First-principles data

LDA predicts that gallium on the nickel site in NiPt2Fe in #123 (1 in 8) (remark: not the ground state) has an energy of substitution of -0.84 eV.